Simulation summary

* Ti₄Nb₃Pt₂, thin (101̄0)-oriented layer, about 8 Å thick (on the ordered crystal's own axes): DFT (PBEsol) density of states within about 0.2 eV of the Fermi level 0.946 states/eV per atom
* orthorhombic RhPtGe₂ (010) (space group Pmn2₁), 16.6 Å film: DFT (PBEsol) density of states within about 0.2 eV of the Fermi level 0.424 states/eV per atom
* TiTe5 (space group Cmcm), sheet, 2 layers: rVV10 density of states within about 0.2 eV of the Fermi level 0.146 states/eV per atom
* tetragonal IrPt₄Pd₃ (space group I4/mmm): DFT (PBEsol) density of states within about 0.2 eV of the Fermi level 1.538 states/eV per atom, shear modulus (Hill average) 87.50 GPa, Young's modulus (Hill average) 236.6 GPa, elastic constant C11 354.2 GPa, elastic constant C12 226.5 GPa, elastic constant C13 224.6 GPa